Computed values

formula & system & method & remark & result \\
\hline
amorphous InGaZnO₄ with a low mass density of 5.53 g cm⁻³ & O vacancy (charge +1; the missing O was bonded to 1 In, 1 Ga and 1 Zn; nearest metals Ga at 1.7 Å, Zn at 1.9 Å, In at 2.3 Å, Ga at 2.8 Å and Ga at 3.3 Å) & DFT-HSE06 & not checked against measurements; a learned potential made the glass & energy relative to the average of the two neighboring charge states (positive if this form is never stable) 0.45 eV \\
amorphous SiO₂ with a surface OH density of 4.1 nm⁻² & F atom (bonded to Ta; F-Ta 1.84 Å) of intact adsorbed TaF5, 0.69 nm⁻² coverage & HSE06 ΔSCF on r2SCAN+rVV10 geometries & not checked against measurements; one small patch, and a learned potential made the glass; the surface is metastable, as it has a lower form & F 1s binding energy shift vs. Ta-bonded F in gaseous TaF₅ (F–Ta bond length 1.84 Å) -1.39 eV \\